Task: estimate the r2SCAN on r2SCAN+rVV10 geometries result for a surface Co atom (bonded to 9 Co, and to Cl of the adsorbate; 0.1 Å above the adsorbate-free surface's top heavy atom; one of 3 alike) beside adsorbed atomic Cl on bare Co(0001) (coverage 1.19 per nm²).
Answer: net Bader charge of the cobalt atom in the ground state 0.12 e, final-state partial charge on Co from Bader analysis, including the charge of the core hole 0.00 e, ground-state local spin moment of Co 1.84 Bohr magnetons and Co atomic spin moment (core-hole state) 0.52 Bohr magnetons

Q: What does r²SCAN give for Co on Si's site in TiSi (Pnma)?
A: The net Bader charge of cobalt is -1.32 e, the local magnetic moment on Co is 1.10 Bohr magnetons, the relaxation volume is 0.0 Å^3, the minimum Co-Si distance is 2.31 angstrom and the minimum Co-Ti distance is 2.50 angstrom.